Crystal & Symmetry & Case & Functional & Remark & Result \\
\hline
monoclinic HfO₂ & - & B_Hf defect, charge +1, spin 1, about C1 symmetry, nucleus: O with 3 Hf at 2.08 to 2.18 Å and 1 O at 2.19 Å, 4.69 Å from the atom with the most spin & PBEsol on HSE06 geometries & a lower, rearranged state exists & isotropic ¹⁷O hyperfine coupling a -19.7 MHz; axial ¹⁷O hyperfine coupling b (A∥ = a + 2b) -24.5 MHz; quadrupole coupling eQVzz/h of ¹⁷O -5.24 MHz; net spin on the atom (in its Voronoi cell) 0.318 electrons \\
F in place of one Ti atom 2.2 Å below the TiN(100) surface & - & fluorine relaxes away from the ideal site & r²SCAN+rVV10 on rescaled rev-vdW-DF2 geometries & the same calculation in rev-vdW-DF2 missed its lab check on pure metals; metastable, as a structure with a displaced host atom lies lower & substitution energy (F taken from gaseous HF minus ½ H2, Ti returned to solid Ti) 5.18 eV \\
Si(100) (2×1) reconstructed surface with every dimer atom capped by one H & - & reaction Si-H* + Si3H8 → Si-SiH2(SiH3)* + SiH4, 1.18 nm² surface unit cell & r²SCAN+rVV10 & - & H-Si distance at the transition state (a bond that the reaction forms) 1.79 Å; Si-Si distance at the transition state (a bond that the reaction forms) 2.57 Å; Si-H distance at the transition state (a bond that the reaction breaks) 1.86 Å; Si-Si distance at the transition state (a bond that the reaction breaks) 2.52 Å; lower bound on the transition state's imaginary frequency 597 cm-1 \\
NiSi & Pnma, no. 62 & dissolved Pt, chemical potentials bounded by the elemental phases or spontaneous vacancy formation, competing compounds not considered & optB86b-vdW on r²SCAN geometries & the same calculation in r2SCAN missed its lab check; may not be converged with the cell's size; this route is in doubt & equilibrium activation energy of diffusion by Si vacancies, from its most stable site (Ni-rich) 2.22 eV; equilibrium activation energy of diffusion by Si vacancies, from its most stable site (Si-rich) 5.17 eV \\
Ce-substituted Pca2₁ ZrO₂, 6.25% of cation sites & - & ε_biax = +3%, (001) film, one Zr₃₀Ce₂O₆₄ SQS, monodomain, axes: 1 long, 3 along P (P = 0 in fluorite) & r²SCAN & not checked against measurements & elastic constant C11 90 GPa; elastic constant C22 321 GPa; elastic constant C33 318 GPa; elastic constant C23 95 GPa; elastic constant C13 22 GPa; elastic constant C12 2 GPa \\
single Mo adatom on Ru(0001) with 0.25 ML Ti substituted into the top layer & - & - & transition-state theory on r²SCAN+rVV10 & not checked against measurements; the added element's arrangement is assumed & rate per path of hopping in the easiest direction (25 °C) 3e-15 s⁻¹; rate per path of hopping in the easiest direction (100 °C) 8.4e-10 s⁻¹; rate per path of hopping in the easiest direction (250 °C) 0.0014 s⁻¹; rate per path of hopping in the easiest direction (400 °C) 3.8 s⁻¹ \\
an isolated pair of neutral C and Si atoms & - & lowest electronic state found, relative to the separate atoms & scalar-relativistic PBE0 & not checked against measurements & interaction energy (0.07 Å apart) 10889.5 eV; interaction energy (0.1 Å apart) 6465.4 eV; interaction energy (0.125 Å apart) 4543.1 eV; interaction energy (0.15 Å apart) 3358.2 eV; interaction energy (0.2 Å apart) 2039.2 eV; interaction energy (0.25 Å apart) 1344.3 eV \\
bare Mo(110) slab & - & reaction HfCp(OMe)3 → C8H13HfO3* + H* (by C-H scission; HfCp(OMe)3 = (cyclopentadienyl)trimethoxohafnium), 1.12 nm² surface unit cell & RPBE//r²SCAN+rVV10 & not checked against measurements & reaction energy (from the separated reactants to the adsorbed products) -0.15 eV \\
Ge(100)-2×1 with both atoms of every dimer capped by a single H & - & reaction Ge-H* + InMe3 → Ge-InMe2* + CH4 (ligand exchange on a hydrogen-ended surface), surface cell area 1.28 nm² & ωB97M-V//r²SCAN+rVV10 & not checked against measurements & adsorption energy before reaction (negative if bound) -0.60 eV; reaction energy (from the separated reactants to the separated products) -1.41 eV; reaction energy (from the separated reactants to the adsorbed products, before desorption) -1.57 eV; desorption energy of the gaseous product 0.16 eV \\
Ir(C2H4)2(acac) adsorbed on Ir(211) precovered with 4.4 Al per nm² & - & 1.82 nm² cell, acac: acetylacetonate & rev-vdW-DF2 & an adsorbed state may be short-lived & net Bader charge on the adsorbate -0.92 e; work function change on adsorption -0.74 eV; highest harmonic wavenumber of the adsorbate 3114 cm-1 \\
amorphous Si3N4 with 4.3 NH2 and 4.3 NH per nm², carrying the product of N-H* + MoO2Br2 → N-MoO2Br* + HBr & - & H2 adsorbed, 1.16 nm² cell, gas at 10 Pa & transition-state theory on ωB97M-V//r²SCAN+rVV10 & not checked against measurements; one patch of a glass that a learned potential made; the precursor's own reaction is doubtful; the slab has a lower form & log10 of the equilibrium fractional coverage by the intact molecule, ignoring reactions (250 °C) -7.4 \\
the reaction Hf(N(CH3)2)3N* → Hf(N(CH3)2)2N* + N(CH3)2* on Hf/N-terminated HfN(100) & - & - & RPBE//rev-vdW-DF2 & the program warned about an electronic state & activation barrier from the adsorbed reactant 1.05 eV \\
vicinal 4H-SiC(0001̄) surface with bilayer steps and H termination & - & reaction AlCH3(g) + H* → AlH(CH3)* (insertion in a surface bond) at a surface Si atom at a step's edge, surface cell area 2.62 nm² & RPBE//r²SCAN+rVV10 & not checked against measurements & activation barrier (from the adsorbed state) 1.28 eV; transition-state energy (relative to the separated reactants) 1.31 eV; reverse barrier 1.87 eV \\
LiPdIn2 & Fm-3m & - & r²SCAN & - & lattice constant a 6.554 Å \\
low-density a-InGaZnO₄ model with ρ = 4.75 g·cm⁻³ & - & Ga atom (bonded to 4 O; 3.36 Å from the defect) at an O vacancy (charge 0; the missing O was bonded to 2 In and 1 Ga; nearest metals Ga at 1.6 Å, In at 1.8 Å, In at 2.4 Å, Ga at 3.4 Å and In at 3.6 Å) & r²SCAN & such values missed their lab check; a learned potential made the glass & quadrupole coupling C_Q of ⁷¹Ga 13.1 MHz; field-gradient asymmetry η 0.88 \\
a-InGaZnO (In:Ga:Zn = 1:1:2) & - & O atom (bonded to 2 Ga and 1 Zn at 1.80 to 2.07 Å), undefected host, quenched structure no. 2 & HSE06 on r²SCAN geometries & such values missed their lab check; a learned potential made the glass & quadrupole coupling C_Q of ¹⁷O 4.83 MHz \\
S at the Σ11 (113)[1-10] symmetric tilt grain boundary in fcc Rh & - & substituting on the most open Rh site, one solute atom per 0.84 nm² & r²SCAN & this method missed its lab check & segregation energy from a substitutional site in bulk Rh (negative if bound) -0.25 eV \\
dissociative electron ionisation of an isolated TiCl₃(OCH₂CF₃) molecule giving neutral TiCl₂(OCH₂CF₃), Cl⁺ and 2 outgoing electrons & - & - & ωB97M-V//ωB97X-D3(BJ) & not checked against measurements & thermochemical threshold energy at 0 K 16.72 eV \\
CoI2 adsorbed on Al/Co-terminated CoAl(110) & - & - & rev-vdW-DF2 & this method missed its lab check on binding energies & harmonic free energy of adsorption at 10 Pa (200 °C) -2.68 eV; harmonic free energy of adsorption at 10 Pa (300 °C) -2.40 eV; harmonic free energy of adsorption at 10 Pa (400 °C) -2.13 eV \\
gaseous Cu(CO)2 & - & name: dicarbonylcopper & ωB97X-D3(BJ) & - & Cu-C distance (center to ligand) 1.819 Å; C-Cu-C angle 180 degrees \\
SiI* on Si-terminated TiSi₂(021) (C49 phase, cell with a < c < b) & - & - & RPBE//rev-vdW-DF2 & the same calculation in rev-vdW-DF2 missed its lab check & formation energy (against SiH4(g), HI(g) and H2(g)) -1.13 eV \\
Hf-substituted perovskite SrTiO₃ (1 Hf on Ti sites per 4 formula units) & - & (111) film clamped to the lattice of SrRuO3, space group P1, pseudocubic axes a ≤ b ≤ c, single domain at 0 K and fixed strain & LDA & the same calculation in r2SCAN+rVV10 missed its lab check; for one orientation of the dopants; seems to include a switch that may be irreversible; the cell is polar, so this may be a frozen ferroelectric's response; r2SCAN+rVV10 missed a lab check of how strain shifts anatase's soft mode; omits the quantum motion that keeps real SrTiO3 non-polar & polarization induced by 1 MV/cm (normal to the film, in the softer sense) 19.55 μC/cm²; energy density stored at 1 MV/cm (normal to the film, in the softer sense) 4.54 J/cm³ \\
the reaction AlCl3* → AlCl2* + Cl* on Al-terminated θ-CuAl2(001) & - & - & rev-vdW-DF2 & - & Al-Cl distance in the transition state (breaking bond) 3.22 Å; magnitude of the transition state's imaginary frequency (rigid slab) 60 cm-1; net Bader charge on the adsorbate in the transition state -1.49 e; zero-point correction to the forward barrier -0.02 eV \\
a-SiO₂ slab with 4.1 surface OH per nm² & - & reaction O-H* + MoCl5 → O-MoCl4* + HCl at a full inhibitor layer of tris(dimethylamino)(methyl)silane (bound by SiMe(NMe2)3 + H* → SiC5H15N2* + C2H7N; 1.4 per nm²), lateral cell area 1.45 nm², under 10 Pa of gas & transition-state theory on r²SCAN+rVV10 & not checked against measurements; from a constrained structure, not a true saddle; one patch of a glass that a learned potential made; the slab has a lower form; with estimated vibrations & log10 of the reaction probability per collision (400 °C) -3.6 \\
gas-phase ion-pair formation e⁻ + InH2(NHMe) → InH2⁻ + NHMe⁺ (rearranged) + e⁻ & - & - & ωB97M-V//ωB97X-D3(BJ) & not checked against measurements & thermochemical threshold energy at 0 K 7.54 eV \\
H_O (one H on an O site) in amorphous In-Sn-Zn oxide with In:Sn:Zn = 3:1:2 & - & mean across sites & DD-PBE0 & a learned potential made the glass; not checked against measurements; some of its traps are shallow in r2SCAN, and may ionise in a larger cell & transition level below conduction band (+1/-1) -0.73 eV; transition level below conduction band (+1/-1, after any downhill hop at each charge) -0.80 eV \\
alpha-quartz GeO2 & P3121 & Si on O's site & DD-RSH-CAM & this charge state isn't settled & distance from the Si atom to its nearest neighbour, O (charge +4) 1.57 Å; displacement of the Si atom from the lattice site (charge +4) 1.61 Å; distance from the Si atom to its nearest neighbour, O (charge +3) 1.58 Å; displacement of the Si atom from the lattice site (charge +3) 1.52 Å; distance from the Si atom to its nearest neighbour, O (charge +2) 1.56 Å; displacement of the Si atom from the lattice site (charge +2) 2.33 Å \\
AsGa & F4̄3m, no. 216 & ordered alloy with Y on 1 of 8 Ga sites, Ga₇YAs₈ (F4̄3m), uncharged cell & r²SCAN & - & mean lattice constant a (of the host's cell) 5.791 Å; volume change per Y atom (from the pure host) 23.8 Å³ \\
bixbyite In2O3 & Ia-3 & interstitial F next to interstitial F, charge -1, spin 1/2, about C1 symmetry, nucleus: O with 4 In at 2.13 to 2.20 Å, 2.67 Å from the atom with the most spin & HSE06 & - & isotropic ¹⁷O hyperfine coupling a -7.62 MHz; axial ¹⁷O hyperfine coupling b (A∥ = a + 2b) -8.62 MHz; quadrupole coupling eQVzz/h of ¹⁷O 1.30 MHz; field-gradient asymmetry η 0.80; net spin on the atom (in its Voronoi cell) 0.046 electrons; net s spin on the atom (in its PAW sphere) 0.001 electrons \\
V_O near the a-HfO₂/a-In₂O₃ interface & - & 1.0 Å into the amorphous HfO2 from interface 1, total charge +2, reaction: among the atoms of H in the O vacancy + H on a nearby anion, a step that breaks In-H, Hf-H and O-H and forms In-H, Hf-H and O-H & r²SCAN & one path at one site in one model; a more direct path may be much lower; not checked against measurements & forward barrier 1.50 eV; reverse barrier 1.50 eV \\
gas-phase reaction VCl3(SH) → VCl3 + SH & - & - & a collision-limit estimate on PBE0-D3(BJ) & not checked against measurements & log10 of an upper bound on the high-pressure rate constant in s⁻¹ (200 °C) -6.7; log10 of an upper bound on the high-pressure rate constant in s⁻¹ (300 °C) -2.5; log10 of an upper bound on the high-pressure rate constant in s⁻¹ (400 °C) 0.4 \\
vitreous ZrO₂ & - & one Ne atom, most stable location in one simulation box, center-to-nearest-atom distance in undisturbed glass: 2.28 Å, shortest contact: Ne···O 2.48 Å & r²SCAN+rVV10 & not checked against measurements; a learned potential made the glass & solution energy (from the free gas, negative if bound) 0.29 eV; zero-point correction to the solution energy 0.03 eV \\